First-principles data

amorphous mixed oxide of indium, gallium and zinc in the atomic proportions 5:1:6, O atom (bonded to 1 Ga and 3 Zn; to 1 Ga and 2 Zn without the defect; 3.43 Å from the defect) at interstitial H (charge -1; as a hydroxyl; nearest metals In at 2.7 Å, Zn at 2.7 Å, Ga at 2.8 Å, Zn at 2.8 Å and Zn at 3.3 Å); DFT-r2SCAN (remark: such values missed their lab check; a learned potential made the glass; it may ionize in a larger cell; metals trap two of the electrons, and in HSE06 such forms are almost never as stable as charge +1; the sign means little, as η is near 1); ¹⁷O NMR quadrupolar coupling parameter C_Q: -3.06 MHz; EFG asymmetry parameter η: 0.95
α-quartz SiO2 [P3221], Hf-on-Si substitution neighboring an interstitial Na atom, net spin 0 μB at charge +1 and 1 μB at charge 0; DFT-r2SCAN (remark: one charge is never the lowest (negative U); this method missed its lab check); trap level Et − Ev (+1/0): 5.88 eV; trap depth Ec − Et (+1/0): 0.72 eV
monoclinic HfO2 [P21/c], S on O's site next to Ta on Hf's site, charge -1, spin 1, on the O site with 3 Hf at a mean 2.08 Å, about C1 symmetry, nucleus: S with 1 Ta at 2.33 Å, 3 Hf at 2.37 to 3.07 Å and 1 O at 2.68 Å, part of the defect, 2.33 Å from the atom with the most spin; PBEsol on HSE06 geometries (remark: the isotropic part lacks core polarization); isotropic ³³S hyperfine constant: -4.50 MHz; dipolar part T of the ³³S hyperfine tensor (A∥ = A_iso + 2T): -0.61 MHz
dissociation of adsorbed SiH2Cl2 into SiH2Cl* and Cl* on Si-terminated NiSi2(111) bearing 7.8 CO per nm², 1.15 nm² cell; optB88-vdW//rev-vdW-DF2 (remark: the same calculation in rev-vdW-DF2 missed its lab check on clean surfaces' barriers; the surface itself rearranges; the layer rearranges into a lower form than its reference; an adsorbed state may be short-lived; the layer has a lower arrangement that the search missed; counts from the reactant's rearranged layer; the top may be too high, as its layer is in a higher form than the reactant's; the layer is metastable); intrinsic activation energy of the surface step, from the adsorbed reactant: 0.70 eV
the reaction SiH3CH3* → SiH2CH3* + H* on Si-terminated MnP-type RhSi(011) (axes b < a < c) precovered with 10.1 F per nm², 1.58 nm² cell; rev-vdW-DF2 (remark: the layer has a lower arrangement that the search missed; the surface itself rearranges; counts from the reactant's rearranged layer; may include a further rebuilding of the surface; the barrier may be too low, as DFT didn't follow the whole path); Si-H bond length in the transition state (breaking bond): 1.83 Å; magnitude of the imaginary frequency at the transition state in the rigid-slab approximation: 38 cm^-1; net adsorbate charge at the transition state from Bader analysis: 0.28 e; zero-point energy correction to the forward activation energy: -0.03 eV
germanium (space group Fd-3m) substitutionally doped with beryllium to 3.4×10²⁰ atoms/cm³ (0.781 atomic percent), periodic array of neutral dopants, at the undoped r2SCAN lattice, no spin-orbit coupling, conduction band edge taken at L; TASK on r²SCAN geometries (remark: not checked against measurements); hole Fermi energy (Ev − EF) with the acceptors replaced by host atoms and their holes compensated by jellium: 0.360 eV
cleavage of adsorbed N2H4 into 2 surface-bound NH2 fragments on the (10-15) surface of ruthenium already carrying 1.8 acetylacetonate groups per square nanometer, 1.69 nm² cell, acac: acetylacetonate; r²SCAN+rVV10//rev-vdW-DF2 (remark: the same calculation in rev-vdW-DF2 missed its lab check on clean surfaces' barriers; any barrier to entering the layer is left out); ETS − E(gas-phase reactant): -2.28 eV
alpha-GaN, S-on-N substitution neighboring interstitial N, in its lowest form at each charge; DFT-HSE06 (remark: not checked against measurements); lowest principal value of the force dipole tensor at defect charge q = 0 (positive when it dilates the crystal): 19.4 eV; median of the three elastic dipole tensor eigenvalues for the defect with charge 0 (positive when the crystal tends to expand): 24.2 eV; P1 in the 0 charge state (elastic dipole principal values ordered P1 ≥ P2 ≥ P3, positive for dilatation of the crystal): 32.8 eV
cleavage by aqueous H3PO4 of the Ge–N bond in a GeF3-NHGe(OH)3 cluster modeling the oxidized surface of germanium nitride, 3 further explicit waters, etchant at 1 mol/L, associative path; LC-ωPBE-D3(BJ)/SMD//B3LYP-D4 (remark: this method missed its lab check; in ωB97M-V/SMD it lies below a neighboring minimum, so is no barrier from that side); Gibbs energy ΔG of transition state 3 (germanium–oxygen bond formation) at 25 °C with respect to the reactants at infinite separation: -9.3 kJ/mol
InGaZnO4 [P2/m], Zn antisite on the Ga site neighboring a vacant Ga site, with its cations ordered, net spin 2 μB at charge 0 and 1 μB at charge -1; DFT-HSE06 (remark: the carrier changes its orbital on the way; one vibration describes it poorly; from an extrapolated curve; such barriers missed their lab check, and real ones can be far lower); ΔEb for hole capture, q = -1 (classical, from potential energy curves along the configuration coordinate): 0.01 eV
one F atom on an unsupported h-BN monolayer with a 21.8° misorientation tilt boundary of five- and seven-membered rings bearing N–N bonds, the relaxed defect's two sides differ, and one is called the upper; rev-vdW-DF2 on r²SCAN+rVV10 geometries (remark: r2SCAN+rVV10 missed the one such barrier measured; bonds of the sheet break open; the atom probably desorbs more easily than it passes; partly strain, at r2SCAN+rVV10's lattice constant); permeation barrier from above, referenced to the landing site: 4.08 eV; barrier to pass through the sheet from where it lands, from below: 4.31 eV
ZrSi2 [Cmcm], B(i) diffusion, at rest B takes a site of Si and pushes that atom out, at the highest saddle for diffusion along [001], B next to 2 Si, host Si displaced off the lattice sites; DFT-r2SCAN; Bader charge on B: -1.98 e; QTAIM atomic basin volume of B: 14.1 Å3